DFT results

Compound; Space group; Method; Result
BaAs2Te2Se6; No. 2; r²SCAN+rVV10; "elastic tensor component C44 18.7 GPa; elastic tensor component C55 8.3 GPa; elastic tensor component C66 8.7 GPa; elastic tensor component C14 3.6 GPa; elastic tensor component C15 -0.1 GPa; elastic tensor component C16 2.5 GPa"
Sr3Pt7Cu2; R-3m; r2SCAN meta-GGA; "number of electrons in occupied 5d states per Pt atom 9.2; occupied Pt 5d band center relative to the Fermi level -3.12 eV; number of electrons in occupied 3d states per Cu atom 9.8; occupied Cu 3d band center relative to the Fermi level -2.57 eV"